Within DFT-r2SCAN, La6Ir3Cu (P21/m) is found to have a formation energy from the elements of -0.6 eV per atom.
CoNi4Al5 (#123) was studied in DFT-r2SCAN, where its interband contribution to ε_2 at 0.5 eV equals 25, its interband contribution to ε_2 at 0.75 eV equals 22, its interband contribution to ε_2 at 1 eV equals 10, its interband contribution to ε_2 at 1.25 eV equals 7.9, its interband contribution to ε_2 at 1.5 eV equals 7.6 and its interband contribution to ε_2 at 2 eV equals 7.1.